Computed values

Calculations on ZrTiCu (Cmmm) with HSE06 yield a frequency of the lowest Γ-point optical mode (negative values denote imaginary frequencies) of 79.93 cm-1.